Computed values

LDA gives gamma-titanium aluminide (P4/mmm) (+2% uniaxial strain along [110]) a near-Fermi-level density of states (DOS, window half-width ≈ 0.2 eV) of 0.916 states/eV per atom, an average band velocity magnitude at E_F of 3.680 10⁵ m/s, a direction-averaged ω_p of 4.866 eV, a ρ_0λ averaged over transport directions of 8.696 10⁻¹⁶ Ω m², a total energy per atom referenced to zero strain of 2.293 meV per atom and a σ_uniaxial (tensile > 0) of 2.356 GPa.